Calculations on Sr2SnCl8 [C2/m] with GGA-PBEsol (remark: doubtful) yield a hole effective mass (harmonic mean over directions) of 1.217 m_e.